PET-OMAD-S+D3(BJ) (machine-learned potential) run on HgAg2GeTe4(100) slab (I-42m, #121), 9.5 Å film finished: E_surf = 0.66 J m-2
hybrid DFT (HSE06) run on Zn2CdMgO4 (I-4, #82), P on the O site (P_{O}), 1 in 16 (remark: doubtful) finished: theoretical largest energy gap near the Fermi level = 0.246 eV, net spin magnetisation per cell = 1 μ_B, max. atomic spin moment ms = 0.386 μ_B
DFT (r2SCAN) run on CoFe7 (Fmmm, #69), Pt on the Co site (Pt_{Co}), 1 in 4 (remark: doubtful: it relaxed to a cell whose proportions differ from the given one's by over 8%) finished: substitutional energy = -0.60 eV
HSE03 run on La8As3P3N (R-3m, #166), Se on the P site (Se_{P}), 1 in 6 finished: density of electronic states g(E) within roughly 0.4 eV on either side of the Fermi level = 0.525 states/eV per atom